Simulation summary

When 3-hexyne adsorbed on dried amorphous SiO2, with strained, exposed Si and 1.4 free OH per nm² (coverage 0.69 per nm², reacted: 1 of its C on 1 Si, 1 of its C on 1 O, inserted into a surface bond, and in the surface 1 Si-O bond opened) is calculated with ωB97M-V//r2SCAN+rVV10 (remark: the same calculation in r2SCAN+rVV10 missed its lab check; one small patch, and a learned potential made the glass; the surface is metastable, as it has a lower form; other products may be lower), the reactive adsorption energy from the gas (negative if exothermic) is -1.98 eV.